Relaxed structures from a DFT study of these cases:
- the reaction Zr(PEt3)* + PEt3(g) → Zr(PEt3)2* at a top Zr atom (originally bonded to 6 F; already out on the surface, 6.4 Å from its lattice site) on fluorinated monoclinic ZrO2(-111), with 18.0 F per nm²
- the reaction Zr(PEt3)2* + 4 F* → Zr vacancy + ZrF4(PEt3)2(g) at a top Zr atom (originally bonded to 6 F; already out on the surface, 6.4 Å from its lattice site) on fluorinated monoclinic ZrO2(-111), with 18.0 F per nm²
- the reaction Zr* + 4 F* → Zr vacancy + ZrF4(g) at a top Zr atom (originally bonded to 6 F; already out on the surface, 6.4 Å from its lattice site) on fluorinated monoclinic ZrO2(-111), with 18.0 F per nm²
- the reaction Zr* + 4 F* + 2 PEt3(g) → Zr vacancy + ZrF4(PEt3)2(g) at a top Zr atom (originally bonded to 6 F; already out on the surface, 6.4 Å from its lattice site) on fluorinated monoclinic ZrO2(-111), with 18.0 F per nm²
- a top Zr atom (originally bonded to 6 F; already out on the surface, 6.4 Å from its lattice site) carrying 1 PEt3 on fluorinated monoclinic ZrO2(-111), with 18.0 F per nm²
- a top Zr atom (originally bonded to 6 F; already out on the surface, 6.4 Å from its lattice site) carrying 2 PEt3 on fluorinated monoclinic ZrO2(-111), with 18.0 F per nm²

They can include metastable forms and reference structures, such as a clean host or a free molecule. Learned potentials proposed many of the starting structures, and made any amorphous part.

A slab (C12F48H30O48P2Zr36), relaxed in r2SCAN+rVV10 with the first 48 atoms held:
176
Lattice="11.9703 0 0 -4.9808 11.1149 0 0 0 30" pbc="T T F"
F 9.416 1.998 6.005
F 3.769 5.708 6.004
F -1.879 9.416 6
F 6.556 1.361 6.582
F 0.907 5.067 6.582
F 7.224 8.771 6.582
F 2.499 2.951 6.812
F 8.819 6.657 6.812
F 3.168 10.36 6.813
F -0.054 2.424 6.918
F 6.268 6.127 6.92
F 0.618 9.832 6.919
F 1.662 0.015 7.116
F 7.983 3.722 7.116
F 2.332 7.427 7.116
F 10.669 0.321 7.457
F 5.018 4.027 7.457
F -0.633 7.733 7.457
Zr 9.733 2.516 7.792
Zr 4.082 6.221 7.793
Zr -1.568 9.925 7.79
O 4.276 0.652 7.855
O -1.375 4.358 7.854
O 4.945 8.062 7.856
Zr 6.382 0.217 8.083
Zr 0.73 3.923 8.081
Zr 7.05 7.628 8.082
Zr 3.832 2.529 8.253
Zr -1.818 6.235 8.253
Zr 4.502 9.94 8.254
F 8.421 0.907 8.529
F 2.77 4.612 8.528
F -2.88 8.319 8.529
Zr 0.496 0.382 8.725
Zr 6.815 4.087 8.724
Zr 1.165 7.793 8.724
F 1.828 2.098 8.913
F 8.149 5.802 8.914
F 2.499 9.507 8.915
O 5.924 2.207 8.965
O 0.273 5.912 8.964
O 6.593 9.617 8.966
O -0.662 2.122 9.224
O 5.658 5.827 9.225
O 0.008 9.533 9.225
O 8.57 3.279 9.473
O 2.92 6.984 9.473
O -2.73 10.69 9.473
O 3.831 2.976 10.212
O -1.799 6.618 10.203
O 4.526 10.394 10.185
O 6.612 0.251 10.503
O 0.99 3.917 10.531
O 7.35 7.666 10.501
O 0.237 0.273 10.805
O 6.538 4.01 10.841
O 0.893 7.706 10.844
Zr -0.058 5.699 11.132
Zr 6.227 9.423 11.123
Zr 5.494 2.049 11.152
O 4.926 7.873 11.22
Zr -0.318 2.287 11.335
Zr 6.04 6.081 11.327
O 4.216 0.467 11.352
Zr 0.377 9.78 11.366
O 9.651 1.745 11.529
Zr 8.594 3.582 11.537
O -1.352 4.109 11.506
Zr 2.965 7.249 11.538
O 4.093 5.445 11.58
O -1.582 9.162 11.598
Zr -2.711 10.962 11.557
Zr 8.389 0.164 11.686
Zr -2.868 7.57 11.73
Zr 2.778 3.879 11.81
O 8.111 5.654 12.015
O 2.44 9.353 12.023
O 1.763 1.95 12.086
O 7.249 1.977 12.348
O 1.707 5.671 12.346
O -3.997 9.387 12.395
O -1.137 6.634 12.637
O 5.144 10.315 12.652
O 4.457 2.922 12.757
O -0.369 1.402 13.315
O 6.1 6.435 13.391
O 0.519 10.195 13.441
O 8.604 3.769 13.616
O 3.454 7.632 13.56
O -2.438 11.082 13.751
O 8.146 0.131 13.871
O -3.179 7.367 13.875
O 2.299 3.661 13.991
F 0.913 7.563 13.988
Zr 1.399 1.735 14.209
Zr 7.79 5.54 14.18
Zr 2.305 9.272 14.155
F 6.302 3.877 14.338
F 0.013 5.017 14.286
Zr 10.325 0.079 14.438
Zr 7.683 2.126 14.489
Zr -1.114 6.868 14.6
F 6.391 8.822 14.564
F 5.625 1.457 14.707
Zr -3.428 9.284 14.714
Zr 4.301 3.418 14.79
O 3.997 5.39 14.886
Zr 1.901 5.685 14.893
O -1.358 8.827 14.903
O 9.656 1.885 14.982
Zr 4.927 7.245 15.035
Zr -0.629 10.764 15.177
F -4.632 10.997 15.154
F 4.149 9.44 15.256
F 3.232 1.716 15.434
F -2.473 5.634 15.499
F 0.414 2.367 15.772
F 6.652 6.059 15.784
F 2.704 7.404 15.827
F 1.175 9.695 15.797
F 8.062 3.483 16.137
F 0.26 6.571 16.11
F -2.475 10.529 16.19
F 7.732 1.125 16.426
F 8.19 8.343 16.358
F 2.019 4.601 16.466
F 5.02 3.308 16.586
F 10.301 0.212 16.655
F 5.071 7.605 16.916
F 4.775 0.225 16.962
Zr 9.565 2.144 17.05
F -1.443 3.758 17.31
H 0.681 0.223 17.578
H 6.541 4.433 17.733
H 1.211 1.853 17.875
H 5.872 1.764 18.11
H 8.833 5.49 18.054
C 0.899 0.933 18.376
H 7.512 6.587 18.431
H 4.866 9.748 18.523
H 6.587 9.445 18.639
H 2.892 0.208 18.652
C 7.006 4.515 18.714
C 8.006 5.666 18.744
H 2.46 11.02 18.731
C 6.321 1.728 19.103
P 7.734 2.875 19.062
P 11.265 1.309 19.183
C 5.691 9.652 19.227
C 2.011 0.395 19.269
H 0.938 3.838 19.293
C 6.716 0.297 19.449
H 6.191 4.671 19.428
H 0.862 10.762 19.398
H -0.71 4.362 19.559
H 8.423 5.822 19.742
H -3.246 10.568 19.747
H 5.574 2.121 19.8
H 5.494 8.776 19.847
H 2.298 1.106 20.046
C 0.137 3.866 20.034
C 5.852 10.893 20.103
H 7.143 0.216 20.453
C -0.232 2.469 20.525
H 4.926 11.099 20.65
C 8.31 2.993 20.803
H 9.134 3.711 20.807
H 0.475 4.483 20.868
H 6.633 10.743 20.855
H 0.608 2.006 21.052
H 8.741 2.024 21.065
H -1.055 2.509 21.24
H 6.826 4.374 21.597
C 7.247 3.394 21.821
H 6.428 2.674 21.851
H 7.681 3.442 22.821

A slab (C12F48H30O48P2Zr36), relaxed in r2SCAN+rVV10 with the first 48 atoms held:
176
Lattice="11.9703 0 0 -4.9808 11.1149 0 0 0 30" pbc="T T F"
F 9.416 1.998 6.005
F 3.769 5.708 6.004
F -1.879 9.416 6
F 6.556 1.361 6.582
F 0.907 5.067 6.582
F 7.224 8.771 6.582
F 2.499 2.951 6.812
F 8.819 6.657 6.812
F 3.168 10.36 6.813
F -0.054 2.424 6.918
F 6.268 6.127 6.92
F 0.618 9.832 6.919
F 1.662 0.015 7.116
F 7.983 3.722 7.116
F 2.332 7.427 7.116
F 10.669 0.321 7.457
F 5.018 4.027 7.457
F -0.633 7.733 7.457
Zr 9.733 2.516 7.792
Zr 4.082 6.221 7.793
Zr -1.568 9.925 7.79
O 4.276 0.652 7.855
O -1.375 4.358 7.854
O 4.945 8.062 7.856
Zr 6.382 0.217 8.083
Zr 0.73 3.923 8.081
Zr 7.05 7.628 8.082
Zr 3.832 2.529 8.253
Zr -1.818 6.235 8.253
Zr 4.502 9.94 8.254
F 8.421 0.907 8.529
F 2.77 4.612 8.528
F -2.88 8.319 8.529
Zr 0.496 0.382 8.725
Zr 6.815 4.087 8.724
Zr 1.165 7.793 8.724
F 1.828 2.098 8.913
F 8.149 5.802 8.914
F 2.499 9.507 8.915
O 5.924 2.207 8.965
O 0.273 5.912 8.964
O 6.593 9.617 8.966
O -0.662 2.122 9.224
O 5.658 5.827 9.225
O 0.008 9.533 9.225
O 8.57 3.279 9.473
O 2.92 6.984 9.473
O -2.73 10.69 9.473
O 3.831 2.975 10.212
O -1.799 6.618 10.203
O 4.526 10.394 10.185
O 6.613 0.25 10.504
O 0.991 3.918 10.533
O 7.35 7.666 10.5
O 0.236 0.274 10.806
O 6.538 4.01 10.842
O 0.893 7.705 10.844
Zr -0.059 5.699 11.132
Zr 6.227 9.423 11.123
Zr 5.494 2.049 11.153
O 4.926 7.873 11.221
Zr -0.318 2.287 11.335
Zr 6.039 6.081 11.326
O 4.217 0.467 11.351
Zr 0.377 9.78 11.367
O 9.651 1.745 11.53
Zr 8.594 3.582 11.537
O -1.352 4.109 11.505
Zr 2.965 7.249 11.538
O 4.092 5.444 11.578
O -1.582 9.162 11.599
Zr -2.711 10.962 11.557
Zr 8.388 0.163 11.686
Zr -2.868 7.57 11.73
Zr 2.779 3.878 11.811
O 8.111 5.654 12.015
O 2.441 9.353 12.024
O 1.763 1.949 12.085
O 7.249 1.977 12.349
O 1.707 5.671 12.351
O -3.997 9.387 12.394
O -1.138 6.633 12.637
O 5.145 10.316 12.652
O 4.457 2.921 12.757
O -0.37 1.407 13.318
O 6.101 6.435 13.39
O 0.52 10.197 13.442
O 8.604 3.768 13.616
O 3.449 7.626 13.559
O -2.439 11.082 13.75
O 8.147 0.132 13.872
O -3.179 7.368 13.877
O 2.3 3.66 13.988
F 0.909 7.568 13.981
Zr 1.401 1.736 14.211
Zr 7.79 5.54 14.178
Zr 2.305 9.271 14.156
F 6.301 3.879 14.339
F 0.013 5.019 14.284
Zr 10.326 0.081 14.436
Zr 7.682 2.126 14.488
Zr -1.114 6.868 14.601
F 6.393 8.821 14.561
F 5.624 1.459 14.708
Zr -3.427 9.286 14.714
Zr 4.3 3.421 14.791
O 4 5.393 14.881
Zr 1.905 5.693 14.877
O -1.358 8.828 14.905
O 9.654 1.885 14.988
Zr 4.929 7.247 15.034
F 4.152 9.435 15.25
Zr -0.627 10.766 15.18
F -4.633 10.997 15.153
F 3.235 1.717 15.432
F -2.472 5.633 15.5
F 0.426 2.362 15.784
F 6.655 6.064 15.784
F 2.701 7.411 15.822
F 1.177 9.696 15.798
F 8.06 3.48 16.137
F 0.264 6.576 16.104
F -2.474 10.534 16.188
F 7.723 1.121 16.429
F 8.183 8.355 16.363
F 2.024 4.609 16.451
F 5.019 3.312 16.587
F 10.29 0.199 16.651
F 5.067 7.601 16.915
F 4.776 0.225 16.966
Zr 9.554 2.132 17.055
F -1.446 3.739 17.328
H 0.585 0.036 17.632
H 6.543 4.447 17.721
H 1.168 1.662 17.826
H 8.845 5.488 18.042
H 5.847 1.785 18.129
C 0.836 0.784 18.383
H 7.53 6.597 18.405
H 4.723 9.755 18.536
H 2.805 0.001 18.672
C 7.008 4.53 18.702
C 8.016 5.674 18.727
H 6.421 9.36 18.695
H 2.417 11.032 18.765
C 6.299 1.756 19.121
P 7.724 2.887 19.059
P 11.225 1.249 19.188
C 1.946 0.267 19.291
H 1.049 3.662 19.262
C 5.526 9.624 19.26
H 6.193 4.695 19.414
H 0.817 10.798 19.436
C 6.679 0.324 19.481
H -0.558 4.305 19.516
H 8.431 5.835 19.726
H 5.559 2.164 19.817
H -3.337 10.49 19.844
H 5.268 8.768 19.885
H 2.277 1.021 20.007
C 0.252 3.76 20.001
C 5.737 10.865 20.124
H 7.106 0.247 20.484
C -0.215 2.4 20.516
H 9.798 0.006 20.661
C 8.318 3.023 20.793
H 9.166 3.712 20.774
H 0.632 4.365 20.826
H 6.505 10.686 20.884
H 0.585 1.893 21.063
H 8.718 2.045 21.072
H -1.043 2.509 21.219
H 6.905 4.48 21.577
H 6.425 2.803 21.847
C 7.278 3.482 21.81
H 7.716 3.516 22.809

A slab (C12F48H30O48P2Zr36), relaxed in r2SCAN+rVV10 with the first 48 atoms held:
176
Lattice="11.9703 0 0 -4.9808 11.1149 0 0 0 30" pbc="T T F"
F 9.416 1.998 6.005
F 3.769 5.708 6.004
F -1.879 9.416 6
F 6.556 1.361 6.582
F 0.907 5.067 6.582
F 7.224 8.771 6.582
F 2.499 2.951 6.812
F 8.819 6.657 6.812
F 3.168 10.36 6.813
F -0.054 2.424 6.918
F 6.268 6.127 6.92
F 0.618 9.832 6.919
F 1.662 0.015 7.116
F 7.983 3.722 7.116
F 2.332 7.427 7.116
F 10.669 0.321 7.457
F 5.018 4.027 7.457
F -0.633 7.733 7.457
Zr 9.733 2.516 7.792
Zr 4.082 6.221 7.793
Zr -1.568 9.925 7.79
O 4.276 0.652 7.855
O -1.375 4.358 7.854
O 4.945 8.062 7.856
Zr 6.382 0.217 8.083
Zr 0.73 3.923 8.081
Zr 7.05 7.628 8.082
Zr 3.832 2.529 8.253
Zr -1.818 6.235 8.253
Zr 4.502 9.94 8.254
F 8.421 0.907 8.529
F 2.77 4.612 8.528
F -2.88 8.319 8.529
Zr 0.496 0.382 8.725
Zr 6.815 4.087 8.724
Zr 1.165 7.793 8.724
F 1.828 2.098 8.913
F 8.149 5.802 8.914
F 2.499 9.507 8.915
O 5.924 2.207 8.965
O 0.273 5.912 8.964
O 6.593 9.617 8.966
O -0.662 2.122 9.224
O 5.658 5.827 9.225
O 0.008 9.533 9.225
O 8.57 3.279 9.473
O 2.92 6.984 9.473
O -2.73 10.69 9.473
O 3.844 2.978 10.198
O -1.809 6.624 10.205
O 4.518 10.377 10.194
O 6.63 0.234 10.523
O 0.992 3.933 10.526
O 7.342 7.658 10.523
O 0.246 0.281 10.818
O 6.532 4.008 10.846
O 0.901 7.72 10.836
Zr -0.097 5.703 11.119
Zr 6.23 9.443 11.144
Zr 5.523 2.031 11.155
O 4.22 0.457 11.315
Zr -0.324 2.297 11.34
O 4.932 7.878 11.273
Zr 6.056 6.076 11.37
Zr 0.382 9.779 11.373
O 9.661 1.747 11.512
Zr 8.579 3.581 11.547
O -1.36 4.118 11.466
Zr 2.985 7.277 11.487
O 4.099 5.438 11.603
O -1.577 9.158 11.603
Zr -2.698 10.953 11.562
Zr 8.414 0.173 11.728
Zr 2.793 3.858 11.753
Zr -2.89 7.566 11.767
O 1.755 1.97 12.089
O 8.099 5.641 12.06
O 2.482 9.333 12.067
O 1.716 5.703 12.319
O 7.27 1.979 12.353
O -3.983 9.38 12.409
O -1.155 6.651 12.629
O 4.399 2.857 12.712
O 5.186 10.357 12.664
O -0.397 1.514 13.365
O 6.105 6.459 13.435
O 0.546 10.251 13.432
O 8.713 3.743 13.604
O 3.322 7.41 13.572
O -2.42 11.097 13.747
O 8.173 0.151 13.919
O -3.166 7.343 13.921
F 0.845 7.665 13.867
O 2.352 3.762 13.988
F 6.243 3.953 14.014
F 0.066 5.048 14.107
Zr 1.414 1.77 14.194
Zr 2.291 9.286 14.172
Zr 7.815 5.474 14.277
Zr 10.332 0.145 14.499
Zr 2.007 5.886 14.473
Zr 7.748 2.188 14.57
Zr -1.092 6.857 14.594
F 6.475 8.825 14.644
F 5.656 1.526 14.667
Zr 4.352 3.45 14.726
Zr -3.397 9.285 14.756
O -1.316 8.827 14.916
F 4.21 9.331 15.041
O 3.919 5.412 15.103
Zr 4.956 7.257 15.065
O 9.638 1.854 15.248
Zr -0.612 10.816 15.173
F -4.584 11.075 15.151
F 3.278 1.767 15.375
F -2.389 5.617 15.535
F 2.617 7.57 15.748
F 0.638 2.545 15.786
F 6.63 6.135 15.815
F 1.183 9.773 15.796
F 7.759 3.825 15.856
F 0.483 6.393 15.946
F -2.447 10.559 16.196
F -3.66 8.314 16.395
F 7.585 1.3 16.493
F 5.067 3.363 16.512
F 5.243 10.967 16.559
F 4.786 0.331 16.928
F 5.018 7.643 16.931
H 1.896 1.444 17.544
Zr 9.494 1.715 17.472
H 7.266 10.1 17.647
F 10.302 3.451 17.679
H 6.599 4.678 17.683
H 0.85 3.733 17.935
H 5.486 2.251 18.405
H 2.567 3.688 18.382
H 8.063 5.303 18.387
C 1.577 1.774 18.532
C 1.574 3.298 18.623
C 7.138 4.767 18.623
C 7.223 10.323 18.712
F 9.019 0.476 18.894
P -0.06 1.009 18.857
H -2.596 10.142 18.935
H 6.606 0.126 19.025
P 7.62 3.059 19.063
H 6.306 9.843 19.066
H 2.286 1.345 19.246
H 6.081 6.531 19.248
C 6.032 2.193 19.349
H -3.495 8.683 19.323
C -3.508 9.772 19.406
H 1.328 3.64 19.631
C 6.292 5.532 19.636
C 6.143 0.739 19.795
H 5.332 5.043 19.804
H 5.144 0.34 19.983
H -1.757 4.126 20.035
H 5.477 2.783 20.087
H -3.475 10.03 20.467
H 6.788 5.641 20.603
H 6.729 0.632 20.711
C -0.23 1.292 20.678
C 8.362 3.211 20.74
H 9.058 5.272 20.687
H -0.619 2.305 20.808
C 9.464 4.268 20.814
H 9.881 0.192 20.966
H 8.75 2.225 21.005
H 0.782 1.297 21.096
C 10.866 0.286 21.421
H 6.34 10.409 21.424
H 7.56 3.437 21.451
H 9.963 4.234 21.784
H 10.741 0.594 22.461

A slab (C12F48H30O48P2Zr36), relaxed in r2SCAN+rVV10 with the first 48 atoms held:
176
Lattice="11.9703 0 0 -4.9808 11.1149 0 0 0 30" pbc="T T F"
F 9.416 1.998 6.005
F 3.769 5.708 6.004
F -1.879 9.416 6
F 6.556 1.361 6.582
F 0.907 5.067 6.582
F 7.224 8.771 6.582
F 2.499 2.951 6.812
F 8.819 6.657 6.812
F 3.168 10.36 6.813
F -0.054 2.424 6.918
F 6.268 6.127 6.92
F 0.618 9.832 6.919
F 1.662 0.015 7.116
F 7.983 3.722 7.116
F 2.332 7.427 7.116
F 10.669 0.321 7.457
F 5.018 4.027 7.457
F -0.633 7.733 7.457
Zr 9.733 2.516 7.792
Zr 4.082 6.221 7.793
Zr -1.568 9.925 7.79
O 4.276 0.652 7.855
O -1.375 4.358 7.854
O 4.945 8.062 7.856
Zr 6.382 0.217 8.083
Zr 0.73 3.923 8.081
Zr 7.05 7.628 8.082
Zr 3.832 2.529 8.253
Zr -1.818 6.235 8.253
Zr 4.502 9.94 8.254
F 8.421 0.907 8.529
F 2.77 4.612 8.528
F -2.88 8.319 8.529
Zr 0.496 0.382 8.725
Zr 6.815 4.087 8.724
Zr 1.165 7.793 8.724
F 1.828 2.098 8.913
F 8.149 5.802 8.914
F 2.499 9.507 8.915
O 5.924 2.207 8.965
O 0.273 5.912 8.964
O 6.593 9.617 8.966
O -0.662 2.122 9.224
O 5.658 5.827 9.225
O 0.008 9.533 9.225
O 8.57 3.279 9.473
O 2.92 6.984 9.473
O -2.73 10.69 9.473
O 3.829 2.977 10.208
O -1.794 6.617 10.202
O 4.529 10.396 10.191
O 6.626 0.249 10.504
O 0.994 3.919 10.547
O 7.354 7.664 10.508
O 0.236 0.277 10.82
O 6.536 4.013 10.835
O 0.9 7.705 10.846
Zr -0.055 5.698 11.136
Zr 6.224 9.434 11.144
Zr 5.499 2.047 11.154
O 4.921 7.881 11.209
O 4.223 0.458 11.31
Zr 6.037 6.087 11.319
Zr -0.326 2.298 11.351
Zr 0.39 9.785 11.357
O 9.651 1.746 11.504
Zr 8.588 3.567 11.528
O -1.365 4.118 11.489
Zr 2.969 7.254 11.536
Zr -2.697 10.954 11.548
O 4.092 5.446 11.578
O -1.57 9.153 11.588
Zr 8.401 0.169 11.697
Zr -2.855 7.569 11.718
Zr 2.791 3.873 11.811
O 8.111 5.626 12.017
O 2.453 9.36 12.023
O 1.734 1.933 12.095
O 7.265 1.993 12.326
O 1.712 5.673 12.369
O -3.975 9.378 12.396
O -1.129 6.628 12.64
O 4.431 2.885 12.739
O 5.179 10.345 12.682
O -0.468 1.615 13.4
O 6.112 6.492 13.362
O 0.538 10.224 13.425
O 3.446 7.636 13.554
O 2.61 0.001 13.703
O 8.675 3.747 13.683
O 8.164 0.163 13.896
O -3.163 7.35 13.853
O 2.298 3.649 13.984
F 0.902 7.588 13.969
Zr 7.78 5.557 14.137
Zr 2.302 9.277 14.147
Zr 1.401 1.738 14.176
F 6.28 3.931 14.191
F 0.006 5.016 14.289
Zr 10.303 0.093 14.525
Zr 7.736 2.168 14.513
Zr -1.119 6.857 14.609
F 6.412 8.795 14.621
F 5.664 1.49 14.726
Zr -3.4 9.256 14.689
Zr 4.318 3.44 14.798
O 3.998 5.409 14.822
Zr 1.914 5.718 14.827
F -4.561 10.974 14.826
O -1.335 8.835 14.875
Zr 4.927 7.26 15.038
Zr -0.63 10.793 15.147
F 4.139 9.451 15.256
F 3.234 1.723 15.393
O 9.515 1.717 15.454
F -2.495 5.586 15.485
F 6.631 6.036 15.744
F 2.697 7.422 15.808
F 1.209 9.768 15.788
F 0.359 2.121 15.912
F 0.261 6.598 16.091
F -2.516 10.552 16.139
F 7.364 2.974 16.229
F -3.669 8.241 16.31
F 1.99 4.605 16.379
F 5.785 11.017 16.551
F 4.794 3.424 16.653
F 4.751 0.26 16.929
F 5.062 7.581 16.913
Zr 10.522 1.934 17.385
H 7.765 5.077 17.365
H 2.56 1.727 17.6
F -0.722 3.693 17.706
H -4.153 10.136 17.696
H 9.187 5.6 18.234
H 7.162 0.646 18.338
H 6.247 2.975 18.293
C 8.214 5.116 18.354
C 2.336 1.803 18.663
H 1.602 3.853 18.669
F 9.769 0.814 18.78
P 8.544 3.376 18.801
H 3.346 3.699 18.812
C -4.127 10.355 18.759
P 0.695 1.052 18.941
H 7.152 6.911 18.877
H -1.983 10.05 18.895
C 6.885 2.657 19.119
C 2.397 3.26 19.122
H 3.088 1.198 19.178
H 6.914 9.942 19.162
C 6.842 1.139 19.256
C 7.301 5.908 19.285
H -2.95 8.633 19.288
H 6.315 5.448 19.36
C -2.896 9.719 19.393
H 5.818 0.816 19.451
H 6.503 3.134 20.028
H -0.749 4.285 19.965
H 7.481 0.778 20.063
H 2.321 3.342 20.208
H 7.715 6.003 20.292
C 9.259 3.485 20.501
H -1.9 5.502 20.483
H -2.809 9.95 20.457
C -1.564 4.48 20.661
C 0.452 1.297 20.755
H 9.574 2.474 20.775
H 10.486 0.311 20.917
H 0.131 2.331 20.898
H 1.443 1.22 21.216
H 8.438 3.746 21.177
C 11.449 0.332 21.425
H 6.861 10.43 21.432
H -1.167 4.439 21.678
H 11.286 0.629 22.463

A slab (C12F48H30O48P2Zr36), relaxed in r2SCAN+rVV10 with the first 48 atoms held:
176
Lattice="11.9703 0 0 -4.9808 11.1149 0 0 0 30" pbc="T T F"
F 9.416 1.998 6.005
F 3.769 5.708 6.004
F -1.879 9.416 6
F 6.556 1.361 6.582
F 0.907 5.067 6.582
F 7.224 8.771 6.582
F 2.499 2.951 6.812
F 8.819 6.657 6.812
F 3.168 10.36 6.813
F -0.054 2.424 6.918
F 6.268 6.127 6.92
F 0.618 9.832 6.919
F 1.662 0.015 7.116
F 7.983 3.722 7.116
F 2.332 7.427 7.116
F 10.669 0.321 7.457
F 5.018 4.027 7.457
F -0.633 7.733 7.457
Zr 9.733 2.516 7.792
Zr 4.082 6.221 7.793
Zr -1.568 9.925 7.79
O 4.276 0.652 7.855
O -1.375 4.358 7.854
O 4.945 8.062 7.856
Zr 6.382 0.217 8.083
Zr 0.73 3.923 8.081
Zr 7.05 7.628 8.082
Zr 3.832 2.529 8.253
Zr -1.818 6.235 8.253
Zr 4.502 9.94 8.254
F 8.421 0.907 8.529
F 2.77 4.612 8.528
F -2.88 8.319 8.529
Zr 0.496 0.382 8.725
Zr 6.815 4.087 8.724
Zr 1.165 7.793 8.724
F 1.828 2.098 8.913
F 8.149 5.802 8.914
F 2.499 9.507 8.915
O 5.924 2.207 8.965
O 0.273 5.912 8.964
O 6.593 9.617 8.966
O -0.662 2.122 9.224
O 5.658 5.827 9.225
O 0.008 9.533 9.225
O 8.57 3.279 9.473
O 2.92 6.984 9.473
O -2.73 10.69 9.473
O 3.844 2.961 10.204
O -1.809 6.643 10.207
O 4.527 10.398 10.194
O 6.671 0.234 10.546
O 1.004 3.946 10.532
O 7.327 7.631 10.547
O 0.223 0.304 10.83
O 6.557 4.012 10.821
O 0.9 7.7 10.842
Zr -0.107 5.734 11.148
Zr 5.54 2.033 11.158
Zr 6.221 9.44 11.154
O 4.247 0.463 11.281
Zr -0.248 2.359 11.293
Zr 6.039 6.066 11.341
O 4.907 7.868 11.291
Zr 0.388 9.784 11.344
O -1.395 4.155 11.354
Zr 8.62 3.542 11.487
Zr 2.969 7.246 11.515
O 9.759 1.748 11.611
O 4.069 5.45 11.589
O -1.574 9.149 11.566
Zr -2.692 10.98 11.555
Zr 8.46 0.16 11.767
Zr 2.819 3.822 11.816
Zr -2.855 7.588 11.778
O 1.756 1.91 12.087
O 8.099 5.57 12.099
O 2.477 9.301 12.051
O 7.355 2.004 12.33
O -3.976 9.393 12.35
O 1.669 5.669 12.376
O 4.54 2.955 12.69
O -1.162 6.632 12.702
O 5.133 10.283 12.68
F -0.202 2.707 13.372
O 6.054 6.433 13.406
O 0.461 10.115 13.389
O 2.703 0.031 13.649
F 8.873 3.73 13.691
O 3.216 7.415 13.73
O -3.232 7.447 13.902
O 8.083 0.021 13.952
O 2.441 3.727 13.958
Zr 2.15 9.259 14.136
O 0.164 0.13 14.244
Zr 7.72 5.537 14.188
F 0.768 7.582 14.172
Zr 1.442 1.718 14.316
Zr 2.055 5.707 14.527
Zr 7.523 2.014 14.615
O 6.577 3.872 14.55
F 0.015 5.267 14.588
F 6.274 8.845 14.585
Zr -3.548 9.497 14.639
O 5.637 1.413 14.689
Zr -1.258 7.016 14.713
Zr 5.237 10.886 14.701
F 9.733 1.716 14.804
Zr 4.576 3.384 14.813
O 4.058 5.384 15.045
O -1.478 8.982 14.979
Zr 4.937 7.189 15.119
Zr -0.671 10.936 15.135
F 3.967 9.204 15.324
F 3.272 1.828 15.39
F 9.402 5.585 15.479
F 6.751 6.312 15.811
F 1.147 9.835 15.803
F 0.652 2.402 15.916
F -2.886 10.973 15.962
F 2.282 7.208 16.131
F 8.109 8.602 16.307
F 1.699 4.886 16.43
F 7.771 1.731 16.495
F -0.294 6.888 16.577
F 5.664 10.74 16.569
F 4.887 3.337 16.707
F 4.441 0.114 17.021
H -1.213 4.06 16.968
F 4.854 7.423 17.003
H 2.749 10.275 17.43
H 2.436 2.517 17.661
H 9.455 3.125 17.698
C -1.613 3.699 17.918
H -0.272 2.01 17.955
Zr 1.3 6.306 17.974
H 4.022 9.249 18.071
C 3.195 9.902 18.353
H -1.896 4.564 18.521
H 9.371 0.549 18.582
C -0.579 2.823 18.616
H -1.112 9.065 18.585
C 2.297 2.522 18.742
F 2.982 6.047 18.848
H 0.646 10.837 18.805
H 1.908 1.532 19.007
H 4.364 2.08 19.105
P 0.956 3.725 19.088
P 1.907 8.85 19.121
H 3.996 3.795 19.217
F -0.127 6.553 19.24
C 3.693 11.082 19.185
C 3.619 2.799 19.449
H 7.859 0.63 19.481
H -0.986 2.366 19.523
C 0.571 10.042 19.549
C -0.853 9.495 19.553
H -1.554 10.31 19.744
H 4.222 10.754 20.08
H -1 8.723 20.307
H 3.524 2.705 20.532
H 3.573 7.859 20.519
H 0.827 10.481 20.519
C 2.657 8.41 20.742
C 0.9 3.767 20.927
H -1.256 3.796 21.222
H -0.523 5.395 21.195
H 1.495 6.639 21.229
H 2.943 9.349 21.224
H 1.031 2.733 21.266
H 1.781 4.32 21.263
C -0.374 4.366 21.518
C 1.75 7.603 21.664
H 0.815 8.128 21.87
H -0.324 4.351 22.608
H 2.248 7.421 22.618
